First-principles data

1. S2 Sn1 (I-42d): r²SCAN+rVV10 total magnetic moment per atom 0.00 Bohr magnetons per atom
2. Ca7 O38 Sn1 Ta12 (R3): r²SCANh computed band gap E_g 3.19 eV
3. Heusler Cu2TiIn (Fm-3m), (331) surface: r2SCAN WF 4.59 eV
4. O4 Ti1 V1 (C2221), double counting: following, kelvin: 600: r²SCAN+DMFT at 600 K, paramagnetic DMFT long-time local moment along one axis in the paramagnetic state, maximum over sites 0.98 μB